Calculated properties

Formula	System	Method	Remark	Stable charge with the Fermi level at the VBM of β-Ga2O3 [e]	Stable charge with the Fermi level at the CBM of β-Ga2O3 [e]
N on O's site near the interface of amorphous Al2O3 on β-Ga2O3(-201)	1.1 Å into the β-Ga2O3 from interface 1	HSE06	one site in one model; shallow levels aren't counted	1	-1